[GW (G₀W₀@LDA)] galena (PbS) in Fm-3m: theoretical band gap Eg = 0.62 eV; vs measured: band gap 0.41 eV (bulk)